{"compound": "FeTeBr7", "space_group": "P1", "method": "r2SCAN+U+rVV10 shifted to the HSE06 gap", "direct absorption edge (α = 1 μm⁻¹) [eV]": 2.80, "calculated absorption onset relative to the band gap [eV]": 0.07, "direct absorption edge (α = 10 μm⁻¹) [eV]": 2.97, "direct absorption coefficient at 589 nm [per μm]": 0.00, "η_max of an ideal 0.5 μm thick solar cell (direct transitions only) [%]": 7.0}
{"compound": "RbKNp2Cl8", "space_group": "P-1", "method": "r2SCAN+rVV10 shifted to the HSE06 gap", "direct absorption edge (α = 1 μm⁻¹) [eV]": 3.95, "calculated absorption onset relative to the band gap [eV]": 0.19, "direct absorption edge (α = 10 μm⁻¹) [eV]": 5.11, "direct absorption coefficient at 589 nm [per μm]": 0.00, "η_max of an ideal 0.5 μm thick solar cell (direct transitions only) [%]": 0.2}